DFT results

ωB97M-V/SMD//B3LYP-D4 with no outer waters predicts that [Ni(C₂H₄N₄)(H₂O)₅]²⁺(aq) (octahedral, triplet, ligand bound by 1 ring N, protonated at ring N; ligand, in any protonation state: 3-amino-1,2,4-triazole) has a HOMO energy of -9.103 eV, a LUMO energy (may be a diffuse state) of 0.383 eV, a continuum solvation energy of -893.0 kJ/mol and a dipole moment (about the center of mass) of 14.87 D.